Calculated properties

| Compound | Symmetry | System | Functional | Remark | Result |
|---|---|---|---|---|---|
| SnMo₃S₆Se₂ | P3m1 | - | GFN1-xTB (tight binding) | - | DOS near EF (about ±0.4 eV) 0.116 states/eV per atom |
| MgRb₂ClBr₃(100) surface | Immm | 12.5 Å film | r2SCAN+D3(BJ) | - | ionisation energy 5.85 eV |
| CoMo₂W₂ | Cm | - | HSE06 | doubtful: it includes the strain energy of another functional's geometry | formation enthalpy 0.14 eV per atom |
| Zn₅Zr₂Sc(100) surface | I4/mmm | 11.1 Å film | PBEsol | - | DOS near EF (about ±0.2 eV) 0.769 states/eV per atom |